Calculated properties

Crystal; Space group; Functional; Result
monoclinic K(H3PO4)(H2PO4); P2_1/c; r²SCAN; "electron mass 10° off the a-axis 0.53 m0; electron effective mass at 10° from the normal to the ab plane 0.54 m0; electron effective mass m_e* along the b direction 0.56 m0"
tetragonal Rb2CaH2Cl2; I4/mmm; r2SCAN+rVV10; effective mass of conduction electrons within the a–b plane 0.70 m0
CuNb(PO4)2; P21/m; r²SCAN; "⟨q_Bader⟩(Cu) 0.93 e; ⟨q_Bader⟩(Nb) 2.85 e; ⟨q_Bader⟩(P) 3.87 e; ⟨q_Bader⟩(O) -1.44 e"
monoclinic Ba2CoF6; C2/m; r2SCAN+U shifted to the HSE06 gap; "n (λ = 589 nm, E nearly ⊥ bc) 1.57; refractive index n_b at 589 nm 1.57; principal index of refraction at λ = 589 nm with vibration direction 8° from c 1.58"
rhombohedral Li2NiSn3O8; R-3m; r2SCAN+U; formation energy from the elements -1.93 eV per atom
NbO2F; P-1; r²SCAN; electron band mass 1.10 m0
triclinic MnCu8Zn2; P-1; r²SCAN; "slope of ln(magnetic moment) vs. ln(volume) 0.36; bulk modulus (K) 142 GPa"
hexagonal ZrPdZn4; P6/mmm; r²SCAN; "V_zz(Zr) -9.49 ×10²¹ V/m²; asymmetry parameter of the electric field gradient at Zr 0.00; magnitude of e²qQ/h at the Zr site 40.4 MHz; highest NQR transition frequency for Zr 12.1 MHz; V_zz(Pd) -3.23 ×10²¹ V/m²; asymmetry parameter of the electric field gradient at Pd 0.00"
tetragonal VRuIr2; P4/mmm; r²SCAN; "interband contribution to ε_2 at 0.5 eV 66; interband contribution to ε_2 at 0.75 eV 53; interband contribution to ε_2 at 1 eV 66; interband contribution to ε_2 at 1.25 eV 70; interband contribution to ε_2 at 1.5 eV 57; interband contribution to ε_2 at 2 eV 43"
cubic InRh4S8; F-43m; r²SCAN; "unscreened Drude ħω_p 1.39 eV; lowest plasmon energy 20.19 eV; solar absorptivity of the opaque material 65 %; luminous transmittance T_lum for a 10 nm thin film 35 %; mean imaginary part of the interband dielectric function from 800 to 2500 nm 3.8"
orthorhombic La5RuTe2; Pbam; r2SCAN+rVV10; "La–Ru nearest-neighbor distance 2.66 angstrom; La–Te nearest-neighbor distance 3.32 angstrom"
tetragonal ScMgTl2; P4/mmm; r²SCAN; "⟨q_Bader⟩(Sc) 1.40 e; ⟨q_Bader⟩(Mg) 1.40 e; ⟨q_Bader⟩(Tl) -1.40 e"